Computed values

| compound | space group | case | theory | remark | substitution energy [eV] |
|---|---|---|---|---|---|
| Ti5Se4 | I4/m, tetragonal | P_Se center, substituted fraction x = 1/12 | r2SCAN meta-GGA | - | 0.27 |
| Ag2HgSiSe3Te | Cm, monoclinic | S_Se center (site 2 of 2), substituted fraction x = 1/12 | r2SCAN meta-GGA | - | -0.20 |
| Zr3GeSi | C2/m | Sb substituting for Si, 1 in 6 | PET-MAD-S 1.6 (machine-learned potential) | - | 0.62 |
| In6PAs2Sb3 | P3m1, trigonal | C_P center, substituted fraction x = 1/4 | MACE-MPA-0 (machine-learned potential) | - | 3.16 |
| NbVNi | Amm2, orthorhombic | Ta_V center (site 1 of 3), substituted fraction x = 1/12 | DFT (PBEsol) | - | 0.66 |
| chalcopyrite copper aluminium diselenide | I-42d, tetragonal | In_Cu center, substituted fraction x = 1/10 | PBEsol+D3(BJ) | doubtful: it includes the strain energy of another functional's geometry | 1.33 |
| α′-Ag3In | Pm-3m, cubic | As_In center, substituted fraction x = 1/8 | HSE06 hybrid DFT | - | 0.60 |
| SrMg2Rh | Cmcm, orthorhombic | In_Mg center, substituted fraction x = 1/16 | SG4 | doubtful: it includes the strain energy of another functional's geometry | -0.53 |